We ran HSE06 (partly with r2SCAN force constants) + T-matrix and Boltzmann transport on a Ba_Si center in 4H-SiC (space group P63mc, #186) (4H, Si(k) site, q = -2, defect concentration 1×10²⁰ cm⁻³, free-carrier scattering neglected, directionally averaged) (remark: the same calculation in r2SCAN missed its lab check on dopants that give free carriers; the defect's scattering is probably a little low; from a small supercell, whose images affect the defect strongly) and found that its lattice thermal conductivity κ_L at 300 K including only the force-constant perturbation of the defect is 184 W m⁻¹ K⁻¹.
We ran HSE06 (partly with r2SCAN force constants) + T-matrix and Boltzmann transport on a Sb_Al center in 2H-AlN (net charge -2 per defect, number density 1 x 10^20/cm^3, scattering by free charge carriers excluded) (remark: the same calculation in r2SCAN missed its lab check on dopants that give free carriers; the defect's scattering is probably a little low; from a small supercell, whose images affect the defect strongly) and found that its phonon thermal conductivity normal to the c-axis at 300 K is 77.9 W m⁻¹ K⁻¹ and its κ_L ∥ c at 300 K is 86.7 W m⁻¹ K⁻¹.
When a P_As center in zinc-blende BAs (neutral charge state, defect density 1×10²⁰ cm⁻³) is calculated with HSE06 (partly with r2SCAN force constants) + T-matrix and Boltzmann transport (remark: the same calculation in r2SCAN missed its lab check), the phonon thermal conductivity at 300 K with the defect's mass mismatch but unchanged force constants is 282 W m⁻¹ K⁻¹ and the lattice thermal conductivity κ_L at 300 K including only the force-constant perturbation of the defect is 1080 W m⁻¹ K⁻¹.
We ran r2SCAN + T-matrix and Boltzmann transport on H on O's site in MgO (space group Fm-3m) (charge +1, no free-carrier scattering) (remark: this method missed its lab check on dopants that give free carriers; the defect's scattering is probably a little low) and found that its lattice thermal conductivity (LTC) with 1 × 10^17 defects/cm^3 at T = 300 K is 53.8 W m⁻¹ K⁻¹, its lattice thermal conductivity at 300 K for a defect concentration of 1 × 10¹⁸ cm⁻³ is 53.7 W m⁻¹ K⁻¹, its k_L (300 K, defect conc. 1e19 cm⁻³) is 53.2 W m⁻¹ K⁻¹, its lattice contribution to the thermal conductivity at 300 K with 1 × 10²⁰ defects per cm³ is 48.6 W m⁻¹ K⁻¹ and its κ_ph (T = 300 K, n_def = 1 × 10²¹ cm⁻³) is 31.8 W m⁻¹ K⁻¹.
We ran HSE06 (partly with r2SCAN force constants) + T-matrix and Boltzmann transport on interstitial F in α-Al2O3 (space group R-3c) (charge -1, no free-carrier scattering, 1e20 defects/cm³, averaged over directions) (remark: the same calculation in r2SCAN missed its lab check on dopants that give free carriers; the defect's scattering is probably a little low) and found that its lattice thermal conductivity at 300 K with a boundary scattering length of 20 nm is 11.0 W m⁻¹ K⁻¹, its lattice thermal conductivity at 300 K with a boundary scattering length of 100 nm is 17.7 W m⁻¹ K⁻¹ and its lattice thermal conductivity at 300 K with a boundary scattering length of 1000 nm is 26.2 W m⁻¹ K⁻¹.
We ran PBEsol (partly with r2SCAN force constants) + T-matrix and Boltzmann transport on a vacant Ga lattice site in hexagonal GaN (net charge -3 per defect, number density 1 x 10^20/cm^3, scattering by free charge carriers excluded) (remark: the same calculation in r2SCAN missed its lab check on dopants that give free carriers; the defect's scattering is probably a little low; a lower structure may have been missed; this charge state may not be the stable one) and found that its phonon thermal conductivity normal to the c-axis at 300 K is 85.3 W m⁻¹ K⁻¹ and its κ_L ∥ c at 300 K is 81.9 W m⁻¹ K⁻¹.
We ran PBEsol (partly with r2SCAN force constants) + T-matrix and Boltzmann transport on a Zr_C center in cubic diamond (C) (charge state q = 0) (remark: the same calculation in r2SCAN missed its lab check; from a small supercell, whose images affect the defect strongly) and found that its lattice thermal conductivity (LTC) with 1 × 10^17 defects/cm^3 at T = 300 K is 2280 W m⁻¹ K⁻¹, its lattice thermal conductivity at 300 K for a defect concentration of 1 × 10¹⁸ cm⁻³ is 2080 W m⁻¹ K⁻¹, its k_L (300 K, defect conc. 1e19 cm⁻³) is 1330 W m⁻¹ K⁻¹ and its lattice contribution to the thermal conductivity at 300 K with 1 × 10²⁰ defects per cm³ is 428 W m⁻¹ K⁻¹.
When Ru on B's site in BN (space group F-43m) (charge +1, no free-carrier scattering, 1e20 defects/cm³) is calculated with PBEsol (partly with r2SCAN force constants) + T-matrix and Boltzmann transport (remark: the same calculation in r2SCAN missed its lab check on dopants that give free carriers; the defect's scattering is probably a little low; from a small supercell, whose images affect the defect strongly), the lattice thermal conductivity at 300 K with a boundary scattering length of 20 nm is 59.1 W m⁻¹ K⁻¹, the lattice thermal conductivity at 300 K with a boundary scattering length of 100 nm is 149 W m⁻¹ K⁻¹ and the lattice thermal conductivity at 300 K with a boundary scattering length of 1000 nm is 260 W m⁻¹ K⁻¹.
We ran PBEsol (partly with r2SCAN force constants) + T-matrix and Boltzmann transport on a F_P center in zinc-blende InP (1E20 defects/cm3 of charge +2, F relaxes away from the ideal site, phonon scattering by carriers not included) (remark: the same calculation in r2SCAN missed its lab check on dopants that give free carriers; the defect's scattering is probably a little low; rough, as an atom is too loosely held to be harmonic) and found that its lattice thermal conductivity κ_L at 300 K including only the force-constant perturbation of the defect is 11.2 W m⁻¹ K⁻¹.
When a Pt_Sn center in rutile SnO2 (space group P42/mnm, #136) (neutral charge state, defect density 1×10²⁰ cm⁻³) is calculated with PBEsol (partly with r2SCAN force constants) + T-matrix and Boltzmann transport (remark: the same calculation in r2SCAN missed its lab check), the phonon thermal conductivity normal to the c-axis at 300 K is 29.4 W m⁻¹ K⁻¹ and the κ_L ∥ c at 300 K is 43.2 W m⁻¹ K⁻¹.
We ran HSE06 (partly with r2SCAN force constants) + T-matrix and Boltzmann transport on a N_Si center in diamond cubic Si (1E20 defects/cm3 of charge -1, N relaxes away from the ideal site, phonon scattering by carriers not included) (remark: the same calculation in r2SCAN missed its lab check on dopants that give free carriers; from a small supercell, whose images affect the defect strongly) and found that its lattice thermal conductivity at 300 K with a boundary scattering length of 20 nm is 12.7 W m⁻¹ K⁻¹, its lattice thermal conductivity at 300 K with a boundary scattering length of 100 nm is 23.1 W m⁻¹ K⁻¹ and its lattice thermal conductivity at 300 K with a boundary scattering length of 1000 nm is 35.2 W m⁻¹ K⁻¹.
When a Ni_Ga center in β-Ga2O3 (octahedral Ga site, charge -1, 2 unpaired electrons, no free-carrier scattering, 1e20 defects/cm³, axes b < c < a) is calculated with PBEsol (partly with r2SCAN force constants) + T-matrix and Boltzmann transport (remark: the same calculation in r2SCAN missed its lab check on dopants that give free carriers; the defect's scattering is probably a little low; leaves out scattering by the defect's spin or reorientation), the lattice contribution to the thermal conductivity parallel to a at 300 K is 12.4 W m⁻¹ K⁻¹, the κ_ph (∥ b, T = 300 K) is 20.6 W m⁻¹ K⁻¹ and the lattice thermal conductivity κ_L along c* at 300 K is 16.3 W m⁻¹ K⁻¹.
We ran r2SCAN + T-matrix and Boltzmann transport on an As_P center in zinc-blende AlP (charge state q = 0) (remark: this method missed its lab check) and found that its lattice thermal conductivity (LTC) with 1 × 10^17 defects/cm^3 at T = 300 K is 106 W m⁻¹ K⁻¹, its lattice thermal conductivity at 300 K for a defect concentration of 1 × 10¹⁸ cm⁻³ is 105 W m⁻¹ K⁻¹, its k_L (300 K, defect conc. 1e19 cm⁻³) is 96.3 W m⁻¹ K⁻¹, its lattice contribution to the thermal conductivity at 300 K with 1 × 10²⁰ defects per cm³ is 62.6 W m⁻¹ K⁻¹ and its κ_ph (T = 300 K, n_def = 1 × 10²¹ cm⁻³) is 25.1 W m⁻¹ K⁻¹.
We ran PBEsol (partly with r2SCAN force constants) + T-matrix and Boltzmann transport on a substitutional B impurity at the Zn site in zinc selenide (net charge +1 per defect, number density 1 x 10^20/cm^3, scattering by free charge carriers excluded) (remark: the same calculation in r2SCAN missed its lab check on dopants that give free carriers; the defect's scattering is probably a little low) and found that its lattice thermal conductivity at 300 K with a boundary scattering length of 20 nm is 3.27 W m⁻¹ K⁻¹, its lattice thermal conductivity at 300 K with a boundary scattering length of 100 nm is 6.23 W m⁻¹ K⁻¹ and its lattice thermal conductivity at 300 K with a boundary scattering length of 1000 nm is 10.9 W m⁻¹ K⁻¹.
We ran HSE06 (partly with r2SCAN force constants) + T-matrix and Boltzmann transport on a K_In center in bixbyite In2O3 (space group Ia-3, #206) (-2 charge state on the S6 indium site, excluding phonon scattering by free carriers) (remark: the same calculation in r2SCAN missed its lab check on dopants that give free carriers; the defect's scattering is probably a little low) and found that its lattice thermal conductivity (LTC) with 1 × 10^17 defects/cm^3 at T = 300 K is 12.8 W m⁻¹ K⁻¹, its lattice thermal conductivity at 300 K for a defect concentration of 1 × 10¹⁸ cm⁻³ is 12.7 W m⁻¹ K⁻¹, its k_L (300 K, defect conc. 1e19 cm⁻³) is 12.6 W m⁻¹ K⁻¹, its lattice contribution to the thermal conductivity at 300 K with 1 × 10²⁰ defects per cm³ is 11.4 W m⁻¹ K⁻¹ and its κ_ph (T = 300 K, n_def = 1 × 10²¹ cm⁻³) is 7.60 W m⁻¹ K⁻¹.
When a Fe_In center in zinc-blende InAs (neutral defect with 5 unpaired electrons, concentration 1 × 10²⁰ cm⁻³) is calculated with HSE06 (partly with r2SCAN force constants) + T-matrix and Boltzmann transport (remark: the same calculation in r2SCAN missed its lab check; leaves out scattering by the defect's spin or reorientation), the lattice thermal conductivity at 300 K with a boundary scattering length of 20 nm is 3.04 W m⁻¹ K⁻¹, the lattice thermal conductivity at 300 K with a boundary scattering length of 100 nm is 6.60 W m⁻¹ K⁻¹ and the lattice thermal conductivity at 300 K with a boundary scattering length of 1000 nm is 13.5 W m⁻¹ K⁻¹.
We ran HSE06 (partly with r2SCAN force constants) + T-matrix and Boltzmann transport on Ta on Ga's site in zinc-blende GaAs (space group F-43m) (neutral, 2 unpaired electrons) (remark: the same calculation in r2SCAN missed its lab check; leaves out scattering by the defect's spin or reorientation; from a small supercell, whose images affect the defect strongly) and found that its lattice thermal conductivity (LTC) with 1 × 10^17 defects/cm^3 at T = 300 K is 46.1 W m⁻¹ K⁻¹, its lattice thermal conductivity at 300 K for a defect concentration of 1 × 10¹⁸ cm⁻³ is 45.5 W m⁻¹ K⁻¹, its k_L (300 K, defect conc. 1e19 cm⁻³) is 40.9 W m⁻¹ K⁻¹, its lattice contribution to the thermal conductivity at 300 K with 1 × 10²⁰ defects per cm³ is 26.8 W m⁻¹ K⁻¹ and its κ_ph (T = 300 K, n_def = 1 × 10²¹ cm⁻³) is 11.1 W m⁻¹ K⁻¹.
When a Sb_Zn center in wurtzite ZnO (space group P63mc, #186) (q = +3, defect density 1×10²⁰ cm⁻³, without phonon-carrier scattering, orientational average) is calculated with PBEsol (partly with r2SCAN force constants) + T-matrix and Boltzmann transport (remark: the same calculation in r2SCAN missed its lab check on dopants that give free carriers; the defect's scattering is probably a little low; the change in the bonds probably reaches beyond the atoms calculated), the lattice thermal conductivity κ_L at 300 K including only the force-constant perturbation of the defect is 23.8 W m⁻¹ K⁻¹.
When a Mo_B center in zinc-blende BP (space group F-43m, #216) (net charge -1 per defect, number density 1 x 10^20/cm^3, scattering by free charge carriers excluded) is calculated with HSE06 (partly with r2SCAN force constants) + T-matrix and Boltzmann transport (remark: the same calculation in r2SCAN missed its lab check on dopants that give free carriers; from a small supercell, whose images affect the defect strongly), the phonon thermal conductivity at 300 K with the defect's mass mismatch but unchanged force constants is 162 W m⁻¹ K⁻¹ and the lattice thermal conductivity κ_L at 300 K including only the force-constant perturbation of the defect is 239 W m⁻¹ K⁻¹.
We ran r2SCAN + T-matrix and Boltzmann transport on Sc on Ga's site in ZnInGaO4 (space group R3m) (ordered model, neutral, 1e20 defects/cm³) (remark: this method missed its lab check; the real, disordered material conducts heat much less well) and found that its phonon thermal conductivity normal to the c-axis at 300 K is 26.6 W m⁻¹ K⁻¹ and its κ_L ∥ c at 300 K is 19.4 W m⁻¹ K⁻¹.
When a C_Sb center in zinc-blende GaSb (net charge -1 per defect, number density 1 x 10^20/cm^3, scattering by free charge carriers excluded) is calculated with PBEsol (partly with r2SCAN force constants) + T-matrix and Boltzmann transport (remark: the same calculation in r2SCAN missed its lab check on dopants that give free carriers; the defect's scattering is probably a little low; the host's gap nearly or wholly closes in this functional), the lattice thermal conductivity κ_L at 300 K including only the force-constant perturbation of the defect is 20.6 W m⁻¹ K⁻¹.
We ran HSE06 (partly with r2SCAN force constants) + T-matrix and Boltzmann transport on a Cu_Ga center in zinc-blende GaP (space group F-43m, #216) (charge state -2, free-carrier scattering neglected) (remark: the same calculation in r2SCAN missed its lab check on dopants that give free carriers; the defect's scattering is probably a little low; the change in the bonds probably reaches beyond the atoms calculated) and found that its lattice thermal conductivity (LTC) with 1 × 10^17 defects/cm^3 at T = 300 K is 114 W m⁻¹ K⁻¹, its lattice thermal conductivity at 300 K for a defect concentration of 1 × 10¹⁸ cm⁻³ is 113 W m⁻¹ K⁻¹, its k_L (300 K, defect conc. 1e19 cm⁻³) is 109 W m⁻¹ K⁻¹, its lattice contribution to the thermal conductivity at 300 K with 1 × 10²⁰ defects per cm³ is 82.5 W m⁻¹ K⁻¹ and its κ_ph (T = 300 K, n_def = 1 × 10²¹ cm⁻³) is 38.3 W m⁻¹ K⁻¹.
We ran HSE06 (partly with r2SCAN force constants) + T-matrix and Boltzmann transport on an As_Si center in beta-Si3N4 (q = -1, As relaxed off-site to a vacancy–interstitial-like geometry, no electron–phonon scattering, isotropic average) (remark: the same calculation in r2SCAN missed its lab check on dopants that give free carriers; the defect's scattering is probably a little low; may not be converged in the phonon mesh; this method makes the pure crystal's conductivity far too high) and found that its lattice thermal conductivity (LTC) with 1 × 10^17 defects/cm^3 at T = 300 K is 204 W m⁻¹ K⁻¹, its lattice thermal conductivity at 300 K for a defect concentration of 1 × 10¹⁸ cm⁻³ is 198 W m⁻¹ K⁻¹, its k_L (300 K, defect conc. 1e19 cm⁻³) is 162 W m⁻¹ K⁻¹, its lattice contribution to the thermal conductivity at 300 K with 1 × 10²⁰ defects per cm³ is 81.9 W m⁻¹ K⁻¹ and its κ_ph (T = 300 K, n_def = 1 × 10²¹ cm⁻³) is 30.9 W m⁻¹ K⁻¹.
We ran PBEsol (partly with r2SCAN force constants) + T-matrix and Boltzmann transport on a B_Be center in α-BeO (q = +1, defect density 1×10²⁰ cm⁻³, without phonon-carrier scattering, orientational average) (remark: the same calculation in r2SCAN missed its lab check on dopants that give free carriers) and found that its phonon thermal conductivity at 300 K with the defect's mass mismatch but unchanged force constants is 368 W m⁻¹ K⁻¹.